First-principles data

With RPBE//r2SCAN+rVV10, we obtain for the reaction O-H* + P(NMe2)3 → O-P(NMe2)2* + HNMe2 (first ligand exchange) on α-cristobalite SiO2(101) surface with a single-silanol density of 4.9 nm⁻² (A = 1.63 nm² per surface cell) (remark: r2SCAN+rVV10 missed its lab check on barriers) an activation barrier from the adsorbed state of 1.20 eV, a transition state energy with respect to the isolated reactants of 1.28 eV, a reverse barrier height with respect to an intermediate of 1.37 eV and an overall barrier height, largest energy difference between any state and a later, higher one, counting desorption of 1.28 eV.